alpha-quartz SiO2, zirconium incorporated on the silicon sublattice adjacent to zirconium incorporated on the silicon sublattice, charge +1, spin 1/2, about C1 symmetry, nucleus: Zr with 4 O at 1.91 to 2.10 Å, part of the defect, 2.1 Å from the atom with the most spin
functional: r2SCAN on HSE06 geometries
remark: the sign means little, as η is near 1
C_Q(⁹¹Zr): -25.1 MHz

Al2O3 film on the GaN(0001) substrate, N atom (bonded to 3 Ga at 1.84 Å; 2.1 Å from the defect's centre; 6.1 Å into the GaN from the interface at the N face (000-1) of GaN) at a Ga vacancy (charge -3; 6.1 Å into the GaN from the interface at the Ga face (0001) of GaN) in a stack
functional: r2SCAN ΔSCF on HSE06 geometries
remark: atoms' shifts narrowly missed their lab check; one small model of the interface; the glass has partly ordered
N 1s core-level shift (CLS) from the mean binding energy inside the GaN in the absence of the defect: -2.51 eV

otherwise hydrogen-covered, 2×1-reconstructed (001) surface of silicon, reaction Sb(CH3)3(g) → Sb(CH3)2* + CH3* (dissociative adsorption) at the two atoms of one dimer (bare Si and bare Si), in-plane supercell area of 2.36 nm²
functional: r2SCAN+rVV10
remark: not checked against measurements
E_ads before reaction (negative = bound): -1.46 eV
relative energy of the product (non-interacting reactants taken as zero): -3.05 eV

reaction Mo((CH3)3CN)(N(CH3)2)2* → Mo((CH3)3CN)(N(CH3)2)* + N(CH3)2* on Mo/N-terminated β-Mo2N(001)
functional: optB88-vdW//rev-vdW-DF2
remark: the same calculation in rev-vdW-DF2 missed its lab check; the program warned about an electronic state; only an estimate, as no saddle converged
activation energy (E_a) relative to the adsorbed reactant state: 0.45 eV

V_O defect in the interface region of a-HfO2 on a-Al2O3, 0.1 Å deep in a-Al2O3, measured from interface 1
functional: HSE
remark: one site in one model; a metastable level; a nearby site is lower; a lower state of another sort isn't counted; this method missed its lab check
(+1/0) charge transition level above the a-HfO2 VBM: 3.93 eV

the reaction CH3CH2OH* → CH2CH2OH* + H* on Mo(110) precovered with 2.3 (EtCp) per nm², 1.75 nm² cell
functional: harmonic transition-state theory on RPBE//rev-vdW-DF2
remark: the reactant is unbound in this method, so this means little
log10 of the forward rate constant in s⁻¹ at 200 °C: -2.2
log10 of the forward rate constant in s⁻¹ at 300 °C: 0.1
log10 of the forward rate constant in s⁻¹ at 400 °C: 1.7

Si2CN4 [Aea2], W on Si's site
functional: r²SCAN
Bader charge of the W atom in charge state +2: 2.66 e
Bader charge of the W atom in charge state +1: 2.40 e
Bader charge of the W atom in charge state 0: 2.12 e
Bader charge of the W atom in charge state -2: 2.00 e
Bader charge of the W atom in charge state -3: 1.54 e
Bader charge of the W atom in charge state -4: 1.26 e

a-GaZnO (Ga:Zn = 5:1), Ga atom (bonded to 5 O at 1.86 to 2.02 Å), defect-free, melt-quenched sample 7
functional: r2SCAN with semicore states
remark: such values missed their lab check; a learned potential made the glass
nuclear quadrupole coupling constant C_Q of ⁷¹Ga: 9.9 MHz

O vacancy near the SiO2/GaN interface, polar faces of GaN, 6.1 Å into the amorphous SiO2 from interface 1, the Ga face, (0001), of GaN against SiO2, total charge +1, reaction: Si-H-Si → Si-Si + H on a nearby anion
functional: r²SCAN
remark: one path at one site in one model; more than one step, with one saddle converged; the products have a lower arrangement; not checked against measurements
reverse barrier: 0.63 eV

monoclinic HfO2 [No. 14], tungsten incorporated on the hafnium sublattice adjacent to the oxygen vacancy, O sublattice position coordinated by 4 Hf atoms, mean separation 2.20 Å, total spin magnetization 1 μB (charge state +1), 2 μB (charge state 0)
functional: HISS + one-dimensional multiphonon theory with HSE06 coupling
remark: other routes probably dominate; such values missed their lab check badly, and real capture can be far faster
electron-capture cross section of the +1 charge state at room temperature, direct multiphonon process: 5.5e-20 cm²

clean Ta(110) single-crystal surface, ordered monolayer of the amine C10H6F17N (R-NH2 → RNH2*, R = 1H,1H,2H,2H-perfluorodecyl), packing density 2.61 molecules/nm², 1 per supercell
functional: rev-vdW-DF2
remark: this kind of calculation missed its lab check; such changes were mostly too negative
change in work function after coating (Δφ): -1.39 eV

(0001) face of β-Si3N4 bearing 6.0 NH2 and 6.0 NH per 100 Å², reaction N-H* + GeF4 → N-GeF3* + HF (first ligand exchange), in-plane supercell area of 1.50 nm²
functional: HSE06-D3(BJ)//r2SCAN+rVV10 with a ωB97M-V cluster correction
remark: not checked against measurements
E_ads before reaction (negative = bound): -1.43 eV
ΔE from infinitely separated reactants to infinitely separated products: -0.46 eV
energy of reaction with all products still adsorbed, relative to the isolated reactants: -0.62 eV
desorption energy of the gaseous byproduct: 0.17 eV

aqueous cleavage of the Si-Ge bond of Si(OH)2-Ge on an edge of a ten-atom cage cut from silicon and capped with H, as on a (100) face, with Si elsewhere (a cluster model of SiGe) by HF, 3 extra explicit H2O, [etchant] = 1 M, associative pathway
functional: ωB97M-V/SMD//B3LYP-D4
remark: this method missed its lab check
electronic energy of the pre-reaction complex with respect to the separated reactants: -39.5 kJ mol⁻¹
ΔE_elec of TS1 (Si–F formation, H transfer) vs. separated reactants: -7.8 kJ mol⁻¹
first-intermediate (adduct) electronic energy relative to the free reactants: -25.0 kJ mol⁻¹
electronic energy of the second transition state (Si–Ge bond breaking) with respect to the isolated reactants: -25.0 kJ mol⁻¹
electronic energy ΔE of intermediate 2 (after bond scission, with a new group bound to the centre) referenced to the free reactants: -33.6 kJ mol⁻¹
electronic energy of the third transition state (2 hydrogen transfers) with respect to the isolated reactants: -7.7 kJ mol⁻¹

single C adatom on the Rh(110) surface
functional: transition-state theory on PBEsol
remark: the same calculation in r2SCAN+rVV10 missed its lab check on barriers
adatom hop rate per path along the easy diffusion direction at 25 °C: 0.17 s⁻¹
adatom hop rate per path along the easy diffusion direction at 100 °C: 110 s⁻¹
adatom hop rate per path along the easy diffusion direction at 250 °C: 170000 s⁻¹
adatom hop rate per path along the easy diffusion direction at 400 °C: 1.1e+07 s⁻¹

amorphous indium gallium zinc oxide with an atomic ratio of In:Ga:Zn = 3:2:1, In atom (bonded to 5 O; 3.50 Å from the defect) at an O vacancy (charge +2; the missing O was bonded to 1 In and 2 Ga; nearest metals Ga at 1.7 Å, In at 2.3 Å, Ga at 2.9 Å, Ga at 3.0 Å and In at 3.5 Å)
functional: r²SCAN
remark: not checked against measurements; a learned potential made the glass; without the cell's charged background, about 0.2 eV higher per unit of positive charge; with the core hole its sign may differ
In 1s BE shift (initial state only) vs. mean In BE of the defect-free film: 0.04 eV
initial-state In 1s core-level binding energy shift relative to the same atom in the defect-free structure: 0.07 eV

reaction Ir(CH2CHCHCH2)(Cp)* → Ir(cyclo[CCHCHCHCH])(CH2CHCHCH2)* + H* on Ir(100)
functional: harmonic transition-state theory on optB88-vdW//rev-vdW-DF2
remark: the same calculation in rev-vdW-DF2 missed its lab check on barriers; an adsorbate's ring lies on the surface, and has nearly left its metal
log10(k_rev/s⁻¹) at 300 °C, per site at unit coverages: -27.7